DFT results

formula  system  method  remark  result
rupture of the Si–N linkage upon HF₂⁻ attack on Si(NH₂)₃–NH₂ (a molecular model of silicon nitride) in aqueous media  2 further explicit waters, etchant at 1 mol/L, associative path  ωB97M-V/SMD//B3LYP-D4  this method missed its lab check  Gibbs free energy of the reactant complex relative to the separated reactants at 25 °C 26.2 kJ/mol; first transition-state free energy referenced to the reactants at infinite separation (silicon–fluorine bond formation, 25 °C) 42.4 kJ/mol; G(first intermediate, adduct) − G(separated reactants) at 25 °C -20.3 kJ/mol; G_rel of intermediate 2 (adduct, 25 °C, reference: reactants at infinite separation) -19.4 kJ/mol; ΔG‡(TS2) with respect to the separated reactants for Si–N bond scission at 25 °C 6.3 kJ/mol; G(product complex) − G(separated reactants) at 25 °C -60.0 kJ/mol
the aqueous cleavage of the Si-O bond of SiF3-OHf(OH)3 (a cluster model of a silicate of Hf) by acid hydrolysis with H3O⁺  3 further explicit waters, etchant at 1 mol/L, associative path  ωB97M-V/C-PCM//B3LYP-D4  this method missed its lab check; includes the metal's uptake of water; the metal may hold too few waters; forms with a further bridge, which can be much lower, were left out  Gibbs free energy of the reactant complex relative to the separated reactants at 25 °C -72.0 kJ/mol; relative Gibbs energy of TS1 (Si-O bond forming and H transfer, 25 °C, separated reactants taken as zero) -44.2 kJ/mol; G(first intermediate, adduct) − G(separated reactants) at 25 °C -53.1 kJ/mol; Gibbs energy ΔG at 25 °C of transition state 2 (2 hydrogen transfers) referenced to infinitely separated reactants -12.4 kJ/mol; G_rel of intermediate 2 (adduct, 25 °C, reference: reactants at infinite separation) -45.3 kJ/mol; ΔG(TS3, Si–O cleavage) vs. separated reactants at 25 °C -37.4 kJ/mol
Ge-H bond scission in GeH₃-H by OH⁻ with N(CH₃)₄⁺ in water  3 further explicit waters, etchant at 1 mol/L, its parts already together, associative path  ωB97M-V/C-PCM//B3LYP-D4  this method missed its lab check  Gibbs free energy of the reactant complex relative to the separated reactants at 25 °C 29.4 kJ/mol; G(first intermediate, adduct) − G(separated reactants) at 25 °C 107.6 kJ/mol; Gibbs free energy of the second intermediate (bond cleaved, new group on the central atom) relative to the separated reactants at 25 °C 99.2 kJ/mol; G(product complex) − G(separated reactants) at 25 °C 9.7 kJ/mol
reaction of F⁻(aq) with the low-k SiOCH model cluster Si(CH₃)(OH)₂-OSiH₃ that breaks the Si–O bond  no further explicit waters, etchant at 1 mol/L, associative path  ωB97M-V/C-PCM//B3LYP-D4  this method missed its lab check; with so few waters the separated reactants lie too high, so the etchant seems too reactive  Gibbs free energy of the reactant complex relative to the separated reactants at 25 °C -37.9 kJ/mol; first transition-state free energy referenced to the reactants at infinite separation (silicon–fluorine bond formation, 25 °C) -8.1 kJ/mol; Gibbs free energy change for forming the intermediate adduct from the separated reactants at 25 °C -28.7 kJ/mol; ΔG‡(TS2) with respect to the separated reactants for Si–O bond scission at 25 °C -1.3 kJ/mol; G(product complex) − G(separated reactants) at 25 °C -20.4 kJ/mol